First-principles data

At the PBEsol ΔSCF on r2SCAN+rVV10 geometries level, a surface Ti atom (bonded to 5 N, and to N of the adsorbate; 0.2 Å below the adsorbate-free surface's top heavy atom) beside reacted trisilylamine (rearranged) on bare TiN(100) (coverage 0.86 per nm²) (remark: its lab check passed, but had no case like this; its calibration, in a metal, may not carry over; other products may be lower) shows a core-level Ti 2p3/2 binding energy (from the Fermi level, calibrated to one measured line) of 454.62 eV.
At the PBEsol ΔSCF on r2SCAN+rVV10 geometries level, a surface Ti atom (bonded to 7 Si, and to Cl of the adsorbate; level with the adsorbate-free surface's top heavy atom) beside adsorbed atomic Cl on clean C54-TiSi2(001) slab (θ = 0.64 nm⁻²) (remark: its lab check passed, but had no case like this; the thin slab distorts; the surface is metastable, as it has a lower form; includes a rearrangement of the slab; its calibration, in a metal, may not carry over; a bond of the surface opens) shows a core-level Ti 2p3/2 binding energy (from the Fermi level, calibrated to one measured line) of 453.92 eV.